* Zr₂Pt₃S₅Se₅ (space group P3m1): r2SCAN+D3(BJ) formation energy -0.99 eV per atom
* CsRhS₂ (cesium rhodium sulfide) (space group R3̄m): DSH calculated band gap 2.40 eV
* Zn4MnSe4Te (space group I-4): PET-OMat-S (machine-learned potential) formation energy -0.60 eV per atom
* ordered Ga₀.₅Al₀.₅P₀.₂₅Sb₀.₇₅ (space group C2): HSEsol calculated smallest direct gap 1.395 eV
* YOI (space group R3̄m), under biaxial strain of +2.4% in the (0001) plane: r2SCAN+D3(BJ) mean electron effective mass 1.27 electron masses
* K₂Cd intermetallic (space group P6/mmm): r2SCAN meta-GGA density of states within about 0.2 eV of the Fermi level 0.807 states/eV per atom, mean Fermi velocity 5.436 10⁵ m/s
* ordered SrZr₀.₅Hf₀.₅O₃ (space group P2₁/c): SevenNet-0 (machine-learned potential) formation energy -3.35 eV per atom
* RhTi₄Al₅ intermetallic (space group P4/mmm): r2SCAN+SOC volume 15.6 Å³ per atom
* CrOCl, isolated sheet: r2SCAN meta-GGA net magnetic moment 1.00 μB per atom
* C₈H₂₀Cu₂I₂N₄S₄ (space group P1̄), under an applied pressure of 1 GPa: DD-RSH-CAM (remark: doubtful: the cell may not be fully relaxed) calculated smallest direct gap 4.711 eV
* C₁₄H₂₄Si₂ (space group C2/m): DFT-LDA (remark: doubtful) mean electron effective mass 2.46 electron masses
* CI₂Se₄ (space group Pna2₁), in the unit cell of CBr₂Se₄: HSE06+D3 mean distance to the nearest neighbour 2.173 Å, mean distance from the I site to its first shell of neighbours 2.745 Å